First-principles data

Ru (10$\bar{1}$3) GB with C_i (site 1) + S_Ru (loose site) | HSE06 (our DFT code, on a learned potential's structure, coarse mesh) | average segregation energy per defect -1.18 eV
As substituting for Ge in plane 3 (site 1, 4 Ge neighbors) at the a-Ti$_{0.50}$Ge$_{0.50}$/Ge interface, sample 2 | r²SCAN (VASP, unrelaxed, k points: 8) | energy change on segregation from the bulk -0.52 eV | ΔΦ$_{Bn}$ -0.408 eV
Si diffusion step in model E of non-crystalline SiO$_{2}$ subjected to +1.5% strain (O-Si⁴⁺-O route around site 32, Si-O-Si bridges at 120° and 133°) | r²SCAN (VASP, relaxed, cutoff ev: 650, force limit: 0.015) | site energy difference (final site minus initial site) 0.540 eV
Sb substituting for Si in plane 2 (site 1, 4 Si neighbors) at the a-Pt$_{0.50}$Si$_{0.50}$/Si interface, sample 1 | HSE06 + SOC | energy change on segregation from the bulk -0.85 eV | ΔΦ$_{Bn}$ -0.580 eV
Σ5(310) grain boundary in cobalt with phosphorus occupying interstice 2 and nitrogen replacing the host atom at the spacious site | r2SCAN | excess volume 1.13 Å | RA 1.390 fΩ m²
Sn substituting for Si in plane 3 (site 3, 4 Si neighbors) at the a-Mo$_{0.33}$Si$_{0.67}$/Si interface, sample 2 | HSE06 + SOC | energy change on segregation from the bulk -0.29 eV | ΔΦ$_{Bn}$ 0.132 eV
H$_{3}$Si-OSiF fragmentation with release of SiO | ωB97M-V (Psi4) | energy barrier 1.763 eV
P for Si in plane 2 (site 2, with 2 Ge and 2 Si as neighbours) at a contact of amorphous Ti0.50(Si,Ge)0.50 on Si0.5Ge0.5, sample 12 | r²SCAN (our DFT code, on VASP's structure, k points: 4) | energy change on segregation from the bulk -0.57 eV | ΔΦ$_{Bn}$ -0.621 eV
sample 4 of the junction between amorphous Ti$_{0.62}$(Si,Ge)0.38 and the underlying Si$_{0.5}$Ge$_{0.5}$ with one Se atom in an interstice of the film (site 1, coordination shell of 4 Ti, 2 Ge and 1 Si) | r2SCAN | extra volume due to the impurity atom 14.4 Å³ | remaining energy difference once the dopant is removed 0.00038 eV | magnitude of the residual volume change after removing the dopant 0.032 Å³
P for Si in plane 2 (site 1, with 4 Si as neighbours) at a contact of amorphous Ti0.33Si0.67 on Si, sample 3 | r2SCAN | extra volume due to the impurity atom -2.58 Å³ | remaining energy difference once the dopant is removed 0.00057 eV | magnitude of the residual volume change after removing the dopant 0.14 Å³
S-doped Rh Σ19(331) grain boundary (interstitial site 1) | HSE06 (our DFT code, on a learned potential's structure, mesh ang: 20) | average segregation energy per defect -1.51 eV | grain-boundary energy γ$_{GB}$ -0.12 J/m^2
(10$\bar{1}$5) GB in Ru with S inserted in interstice 1 | LDA (Quantum ESPRESSO, on a learned potential's structure, mesh ang: 32) | average segregation energy per defect -2.08 eV | grain-boundary energy γ$_{GB}$ 1.08 J/m^2